Simulation summary

* SnSiO4 in Cmmm: DFT (PBEsol) volume 9.9 Å^3/atom
* trigonal Si₂CGe in P3m1, #156: DFT (PBEsol) volume 15.2 Å^3/atom